Computed values

formula, method, remark, "shortest interfacial O–Ir bond, adsorbate O to surface Ir [Å]", "shortest interfacial C–Ir bond, adsorbate C to surface Ir [Å]", "shortest interfacial Si–Ir bond, adsorbate Si to surface Ir [Å]", length of the longest C-C bond within the adsorbed species [Å], "r_max(C–O), adsorbate-internal bonds [Å]", O-Si bond length of the adsorbed species [Å]
SiH2OC(CH3)(CHC(CH3)(O)) adsorbed on Ir(111), rev-vdW-DF2, "a pose with a barely broken bond is lower; some starts fell apart, so it may be short-lived", 2.12, 2.13, 2.38, 1.54, 1.48, 1.78